Simulation summary

We ran DFT-r2SCAN on the complex formed by substitutional bismuth and a nitrogen interstitial defect in diamond cubic Si (q = +2) (remark: such values missed their lab check; one k-point can split like atoms by about 0.3 eV; the frozen core may make Si's shifts 10 to 20% too large) and found that its initial-state Si 2p binding-energy shift from the perfect crystal (one atom 3.7 Å from the defect's centre, the higher in value of 2 sorts there) is 1.12 eV, its initial-state Si 2p binding-energy shift from the perfect crystal (one atom 4.2 Å from the defect's centre) is 0.96 eV, its initial-state Si 2p binding-energy shift from the perfect crystal (mean over 2 atoms 4.5 Å from the defect's centre) is 0.42 eV, its initial-state Si 2p binding-energy shift from the perfect crystal (mean over 2 atoms 4.8 Å from the defect's centre) is 0.31 eV and its initial-state Si 2p binding-energy shift from the perfect crystal (one atom 5.4 Å from the defect's centre) is 0.65 eV.